Calculated properties

Task: estimate the rMS-RPBEl result for a neutral Mg monovacancy (next to 2 Al, 6 Ga and 4 Mg) in Mg6Ga5Al (No. 71) (36-site supercell).
Answer: DOS within ~0.4 eV of EF 0.358 states/eV per atom

Q: What does DFT-PBEsol give for a neutral Al monovacancy in In2Al2AsSb3 (No. 115) (32-site supercell)?
A: The calculated energy gap between occupied and unoccupied states is 0.000 eV.

Task: estimate the hybrid DFT (HSE06) result for Ni12AgSn3 (No. 123) (remark: doubtful).
Answer: formation energy -0.09 eV/atom

Q: What does DFT-PBEsol give for a (1 0 0)-oriented Ba2CuGe2O7 surface (No. 113) (film 12.7 angstroms in thickness)?
A: The maximum atom-resolved spin moment is 0.533 Bohr magnetons.

Q: What does hybrid DFT (HSE06) give for BiAs3Se6 (No. 11)?
A: The calculated direct gap Eg,dir is 1.239 eV.

Q: What does DFT-PBEsol give for a (0 1 0)-oriented LaMoO4 surface (No. 15) (film 5.7 angstroms in thickness)?
A: The E_vac − E_VBM is 3.58 eV.

Task: estimate the r²SCAN+rVV10 result for a neutral Ge-on-As antisite defect in BaPd2GeAs (No. 139) (30-atom supercell, elemental reference states).
Answer: E_form 0.57 eV

Q: What does optB88-vdW give for a (0 0 1)-oriented SrMgGe3 surface (No. 63) (film 8.1 angstroms in thickness) (remark: doubtful: it includes the strain energy of another functional's geometry)?
A: The specific surface energy is 0.78 J m-2.